crystal, system, method, remark, segregation energy from a substitutional site in bulk RhAl (negative if bound) (most stable site) [eV]
Ru_Rh at the Σ5 (310)[001] STGB of CsCl-type RhAl, one solute atom per 0.84 nm², r2SCAN meta-GGA, not checked against measurements, 0.16